DFT results

SrZrSi2 (space group Amm2, orthorhombic)
functional: PET-OMat-S (machine-learned potential)
formation energy: -0.4 eV per atom

HfFe6Ge6 (space group P6/mmm), spins ferromagnetic
functional: GGA-PBEsol
formation energy: -0.3 eV per atom

SnPt3SSe7 (space group Pm, monoclinic)
functional: optB88-vdW
remark: doubtful: it includes the strain energy of another functional's geometry
formation energy: -0.4 eV per atom

TlBi (space group Pm-3m, cubic)
functional: SevenNet-0 (machine-learned potential)
formation energy: 0.1 eV per atom

SnPbGe2 (space group Pmm2, orthorhombic)
functional: GGA-PBE
remark: doubtful: it includes the strain energy of another functional's geometry
formation energy: 0.3 eV per atom

LaSc2BiO6 (space group R32, rhombohedral)
functional: GGA-PBEsol
formation energy: -3.0 eV per atom

SnReS2Se2 (space group P3m1)
functional: PBE+D3(BJ)
formation energy: -0.1 eV per atom

Sr3Co4Sb4 (space group Fmm2, orthorhombic)
functional: GGA-PBE
formation energy: -0.4 eV per atom